DFT results

clean W(110), MoF6 adsorbed on a full inhibitor layer of butanethiol (bound by BuSH → C4H9S* + ½ H2; 6.1 per nm²), 1.48 nm² supercell / transition-state theory on optB88-vdW//r2SCAN+rVV10 (remark: not checked against measurements; each molecule is taken to wait as the bound ion; the adsorbed precursor is ionized, so this holds only at about one per cell; with estimated vibrations) / Arrhenius activation energy of molecular desorption (400 °C): 1.42 eV / log10 of the rate constant of molecular desorption in s⁻¹ (250 °C): 1.6 / log10 of the rate constant of molecular desorption in s⁻¹ (400 °C): 4.7 / log10 of the rate constant of molecular desorption in s⁻¹ (550 °C): 6.6
bare amorphous HfO₂ surface, reaction [C4H9S]* + Hf(NMe2)4 → NMe2* + [C4H9S]Hf(NMe2)3 (Hf(NMe2)4 = tetrakis(dimethylamido)hafnium) at a full inhibitor layer of butanethiol (bound by BuSH → C4H9S* + H*; 0.8 per nm²), 1.19 nm² periodic slab, gas held at 10 Pa / transition-state theory on rev-vdW-DF2//r2SCAN+rVV10 (remark: not checked against measurements; no saddle was found; one patch of a glass that a learned potential made; the products lie above the transition state; with estimated vibrations) / log10 of the reaction probability per collision (250 °C): -3.1
uncovered cubic TaN(100) in a distorted form, dicarbonyl(cyclopentadienyl)(ethyl)ruthenium adsorbed, 1.54 nm² supercell / r2SCAN+rVV10 (remark: a structure isn't fully relaxed; the ideal slab's distortion is peculiar to this cell) / shortest distance from the molecule's C to the surface's Ta: 2.17 Å / shortest distance from the molecule's O to the surface's Ta: 2.13 Å / elongation of the molecule's most stretched C-O bond on adsorption: 9 % / net Bader charge of the adsorbed molecule: -1.46 e
clean Co(0001), tricarbonyl(cycloheptatriene)molybdenum adsorbed, 0.84 nm² supercell / RPBE//r2SCAN+rVV10 (remark: not checked against measurements) / molecular adsorption energy (negative if bound): 0.18 eV
amorphous MoO3 with 4.1 OH per nm² (a model of molybdenum's native oxide), reaction O-H* + Ru(EtCp)2 → O-Ru(EtCp)* + EtCpH (Ru(EtCp)2 = bis(ethylcyclopentadienyl)ruthenium) at a full inhibitor layer of ethanol (bound by EtOH + OH* → C2H5O* + H2O; 3.4 per nm²), less one molecule per cell,, 1.46 nm² cell, gas at 10 Pa / transition-state theory on optB88-vdW//r2SCAN+rVV10 (remark: not checked against measurements; a structure isn't fully relaxed; from a constrained structure, not a true saddle; one patch of a glass that a learned potential made; the adsorbed precursor is ionized, so this holds only at about one per cell; with estimated vibrations) / log10 of the net rate per site in s⁻¹, ignoring competing reactions (150 °C): -4.6 / log10 of the net rate per site in s⁻¹, ignoring competing reactions (250 °C): -3.4 / log10 of the net rate per site in s⁻¹, ignoring competing reactions (350 °C): -3.1
amorphous WO₃ slab with a surface OH density of 4.1 per nm², modeling the native oxide on tungsten, reaction O-H* + MoO2Cl2 → O-MoO2Cl* + HCl at a full inhibitor layer of butylphosphonic acid (bound by BuPO3H2 + OH* → PC4H10O3* + H2O; 1.4 per nm²), 1.46 nm² periodic slab, gas held at 10 Pa / transition-state theory on optB88-vdW//r2SCAN+rVV10 (remark: not checked against measurements; one patch of a glass that a learned potential made; with estimated vibrations) / Arrhenius activation energy of desorption of the gaseous product (400 °C): 0.41 eV / log10 of the rate constant of desorption of the gaseous product in s⁻¹ (400 °C): 12.7
Cu₂O(100) with 5.6×10¹⁴ cm⁻² bridging OH (copper native oxide model), reaction O-[C6H11]* + Ru(EtCp)2 → O-Ru(EtCp)* + [C6H11]EtCp (Ru(EtCp)2 = bis(ethylcyclopentadienyl)ruthenium) at a full inhibitor layer of 3-hexyne (bound by hexyne + H* → C6H11*; 2.8 per nm²), 1.43 nm² supercell / r2SCAN+rVV10 (remark: not checked against measurements; from a constrained structure, not a true saddle) / transition-state energy (relative to the separated reactants): 4.29 eV / activation barrier (from the adsorbed state): 5.07 eV
a-SiO₂ with a surface OH coverage of 4.1 per nm², reaction O-[C3H9Si]* + AlH3(NMe3) → O-AlH2(NMe3)* + [C3H9Si]H (AlH3(NMe3) = trihydrido(trimethylamine)aluminium) at a full inhibitor layer of (dimethylamino)trimethylsilane (bound by SiMe3(NMe2) + H* → SiC3H9* + C2H7N; 2.8 per nm²), 1.45 nm² supercell / HSE06-D3(BJ)//r2SCAN+rVV10 (remark: not checked against measurements; one patch of a glass that a learned potential made; the slab has a lower form) / transition-state energy (relative to the separated reactants): 0.58 eV / activation barrier (from the adsorbed state): 1.06 eV / reaction energy (from the separated reactants to the adsorbed products): -0.52 eV / reaction energy (from the separated reactants to the separated products): -0.48 eV
bare Ir(111), reaction Ru(tmm)(CO)3 → C7H5O3Ru* + H* (by C-H scission; Ru(tmm)(CO)3 = tricarbonyl(trimethylenemethane)ruthenium) at a full inhibitor layer of aniline (bound by aniline → aniline*; 1.3 per nm²), less one molecule per cell,, 1.59 nm² cell, gas at 10 Pa / transition-state theory on optB88-vdW//r2SCAN+rVV10 (remark: not checked against measurements; assumes that the H is carried off; with estimated vibrations) / log10 of the net rate per site in s⁻¹, ignoring competing reactions (150 °C): 4.2 / log10 of the net rate per site in s⁻¹, ignoring competing reactions (250 °C): 4.2 / log10 of the net rate per site in s⁻¹, ignoring competing reactions (350 °C): 4.1
clean Ru(0001), reaction Ru(tmm)(CO)3 → Ru(tmm)(CO)2* + CO* (Ru(tmm)(CO)3 = tricarbonyl(trimethylenemethane)ruthenium) at a full inhibitor layer of (3-aminopropyl)triethoxysilane (bound by APTES → SiC9H22NO3* + ½ H2; 1.3 per nm²), less one molecule per cell,, 1.57 nm² periodic slab, gas held at 10 Pa / transition-state theory on optB88-vdW//r2SCAN+rVV10 (remark: not checked against measurements; from a constrained structure, not a true saddle; with estimated vibrations) / log10 of the net rate per site in s⁻¹, ignoring competing reactions (150 °C): 4.2 / log10 of the net rate per site in s⁻¹, ignoring competing reactions (250 °C): 4.2 / log10 of the net rate per site in s⁻¹, ignoring competing reactions (350 °C): 4.1
a-Al₂O₃ with a surface OH coverage of 7.2 per nm², reaction O-H* + AlMe2(OiPr) → O-AlMe(OiPr)* + CH4 (AlMe2(OiPr) = isopropoxodimethylaluminium) at a full inhibitor layer of (dimethylamino)trimethylsilane (bound by SiMe3(NMe2) + H* → SiC3H9* + C2H7N; 2.7 per nm²), 1.11 nm² periodic slab, gas held at 10 Pa / transition-state theory on rev-vdW-DF2//r2SCAN+rVV10 (remark: not checked against measurements; one patch of a glass that a learned potential made; the slab has a lower form; with estimated vibrations) / log10 of the rate constant of the reaction from the adsorbed state in s⁻¹ (250 °C): -0.4
clean TiN(100), reaction Mo(cht)(CO)3 → Mo(cht)(CO)2* + CO* (and then CO leaves to the gas; Mo(cht)(CO)3 = tricarbonyl(cycloheptatriene)molybdenum) at a full inhibitor layer of ethanol (bound by EtOH → C2H5O* + ½ H2; 6.7 per nm²), less one molecule per cell,, 1.78 nm² periodic slab, gas held at 10 Pa / transition-state theory on optB88-vdW//r2SCAN+rVV10 (remark: not checked against measurements; from a constrained structure, not a true saddle; with estimated vibrations) / log10 of the net rate per site in s⁻¹, ignoring competing reactions (150 °C): -15.4 / log10 of the net rate per site in s⁻¹, ignoring competing reactions (250 °C): -13.1 / log10 of the net rate per site in s⁻¹, ignoring competing reactions (350 °C): -11.5
clean Cu(111), reaction [C4H7O2]* + Ru(EtCp)2 → EtCp* + [C4H7O2]Ru(EtCp)* (Ru(EtCp)2 = bis(ethylcyclopentadienyl)ruthenium) at a full inhibitor layer of butanoic acid (bound by nPrCOOH → C4H7O2* + ½ H2; 6.1 per nm²), 1.48 nm² periodic slab, gas held at 10 Pa / transition-state theory on optB88-vdW//r2SCAN+rVV10 (remark: not checked against measurements; a surface atom is drawn up, over an unknown barrier; from a constrained structure, not a true saddle; the final products' energy is unknown; with estimated vibrations) / log10 of the net rate per site in s⁻¹, ignoring competing reactions (150 °C): -76.5 / log10 of the net rate per site in s⁻¹, ignoring competing reactions (250 °C): -62.0 / log10 of the net rate per site in s⁻¹, ignoring competing reactions (350 °C): -52.1
disordered RuO2 layer on Ru(0001), with 3.8 OH per nm² (a model of ruthenium's native oxide), carrying the product of O-H* + Mo(NMe2)4 → O-Mo(NMe2)3* + HNMe2, H2 adsorbed, 1.57 nm² supercell / transition-state theory on optB88-vdW//r2SCAN+rVV10 (remark: not checked against measurements; its electronic state is in doubt; one patch of a glass that a learned potential made; the precursor's own reaction is doubtful) / Arrhenius activation energy of molecular desorption (250 °C): 0.14 eV / log10 of the rate constant of molecular desorption in s⁻¹ (150 °C): 10.8 / log10 of the rate constant of molecular desorption in s⁻¹ (250 °C): 11.1 / log10 of the rate constant of molecular desorption in s⁻¹ (350 °C): 11.4 / log10 of the rate constant of molecular desorption in s⁻¹ (450 °C): 11.5
clean Mo(110), reaction Al(iBu)3 → Al(iBu)2* + iBu* (Al(iBu)3 = triisobutylaluminium) at a full inhibitor layer of butanethiol (bound by BuSH → C4H9S* + ½ H2; 5.9 per nm²), less one molecule per cell,, 1.54 nm² periodic slab, gas held at 10 Pa / transition-state theory on r2SCAN+rVV10 (remark: not checked against measurements; a surface atom is drawn up, over an unknown barrier; from a constrained structure, not a true saddle; the final products' energy is unknown; with estimated vibrations) / log10 of the net rate per site in s⁻¹, ignoring competing reactions (150 °C): -66.4 / log10 of the net rate per site in s⁻¹, ignoring competing reactions (250 °C): -54.4 / log10 of the net rate per site in s⁻¹, ignoring competing reactions (350 °C): -46.2
Si(100)-(2×1), with one H on each dimer atom, carrying the product of Ru(chd)(CO)3 → Ru(chd)(CO)2* + CO, H2 adsorbed, 1.18 nm² periodic slab, gas held at 10 Pa / transition-state theory on optB88-vdW//r2SCAN+rVV10 (remark: not checked against measurements) / log10 of the equilibrium fractional coverage by the intact molecule, ignoring reactions (250 °C): -7.2